monoclinic HgC3NH10I3 (P2_1/c) was studied in G0W0 with spin-orbit coupling, where its calculated band gap equals 3.85 eV.

triclinic ZnIn3AsSe4 (P1) was studied in r2SCAN+rVV10, where its E_b (hydrogenic donor) equals 14.1 meV, its effective donor Bohr radius a_D equals 46.8 Å and its ε_static (point-charge screening) equals 10.9.

monoclinic Zr4N5 (C2/m) was studied in r2SCAN, where its equilibrium crystal shape (ECS) elongation equals 1.09, its flatness of the crystal's equilibrium form equals 1.03, its fractional area of the dominant set of symmetry-equivalent faces on the Wulff polyhedron equals 41 %, its weighted surface energy of the Wulff shape equals 1.392 J m⁻², its formation energy of a 5-nanometer particle equals -1.686 eV/atom and its equilibrium morphology sphericity equals 0.87.

Within r2SCAN, a (100)-oriented surface of orthorhombic WRh (Pmma) is found to have a surface formation energy of 2.64 J m⁻².

A (011)-oriented surface of orthorhombic K2Te3 (Pnma) was studied in r2SCAN, where its ΔE_ads of undissociated CH4 at the r²SCAN level equals -0.07 eV.

rhombohedral Mn4Co5Ga (R-3m) was studied in r2SCAN, where its incompressibility equals 179 GPa.

Within HSE06, as a correction to r2SCAN+rVV10, the (11-1) surface of Cs2GeSe3 (C2/m) (remark: about 0.9 eV more on a face of like energy) is found to have a HSE06 E_vac − E_VBM at the most stable surface of 4.82 eV and an E_vac − E_C (HSE06) of 2.13 eV.

FeGa2(PO4)3 (C2) was studied in r2SCAN+U, where its G-modulus equals 25 GPa and its E equals 60 GPa.

Within G0W0@r2SCAN, monoclinic Zr2ON2 (C2/m) (start: r²SCAN) is found to have a smallest direct quasiparticle gap from G0W0 on top of r2SCAN of 3.19 eV and a direct QP gap minus fundamental QP gap (G_0W_0 from r2SCAN) of 0.28 eV.

Within r2SCAN, tetragonal NaTbO2 (I4_1/amd) is found to have a mean atomic volume of 13.7 Å³/atom.

Within r2SCAN, for its lowest face, hexagonal LiAuGa (P6_3/mmc) is found to have a γ_s of 0.63 J m⁻² and an electron work function of 3.45 eV.

Within r2SCAN, tetragonal Li2CaSn4 (I4/mmm) is found to have a calculated band gap of 0.00 eV.

Within r2SCAN, orthorhombic Ti3ZnO (Cmcm) is found to have a formation energy from the elements of -1.31 eV/atom.

Within r2SCAN, monoclinic Nb16V15O76(SeO4) (Cm) is found to have a formation energy from the elements of -2.65 eV/atom.

Within r2SCAN+rVV10, the neutral Ag vacancy in tetragonal AgGaTe2 (P-4m2) (μ_Ag at the Ag-rich limit) is found to have an E_f of 0.01 eV.

tetragonal Ca5Hg3 (I4/mcm) was studied in r2SCAN+rVV10, where its theoretical density equals 5.53 g/cm³, its ΔE vs. competing phases equals 9 meV atom⁻¹, its cohesion energy equals 2.14 eV/atom and its D(E_F) equals 0.79 per eV per atom.